Computed values

When Tl3OCl (P63/mmc) is calculated with r2SCAN+rVV10, the mean Bader basin volume V_Bader of Tl is 27.8 Å³, the mean Bader basin volume V_Bader of O is 13.0 Å³ and the mean Bader basin volume V_Bader of Cl is 30.9 Å³.